First-principles data

m-ZrO₂ (001) slab in vacuum (P21/c, 6 cation layers), 2×1 cell, bare, 1 Be on Zr sites and 1 O vacancy per 54 Å² cell, dopants in the middle layers / r2SCAN on r2SCAN+rVV10 geometries (remark: not checked against measurements; the doped film is only metastable) / E_sol(Be) per Be, wurtzite BeO absorbed, monoclinic ZrO₂ expelled: 2.419 eV per Be / size of the change in the vacuum-level discontinuity caused by doping: 0.27 eV